Formula & Case & Method & Remark & Binding energy E_b of the nitrogen 1s level with respect to the Fermi energy after calibration to one experimental line [eV] & N 1s BE shift from the substrate signal [eV] \\
\hline
clean cubic TaN(100) in a distorted geometry & surface N atom (bonded to 5 Ta, and to Al of the adsorbate; 0.5 Å below the adsorbate-free surface's top heavy atom) beside intact adsorbed AlMe3, adsorbed at a surface density of 0.65 × 10¹⁴ per cm² & RPBE ΔSCF on r2SCAN+rVV10 geometries & its lab check passed, but had no case like this; the thin slab distorts; the surface is metastable, as it has a lower form; the slab is probably too thin, so it may be 0.4 eV off & 397.75 & -0.70 \\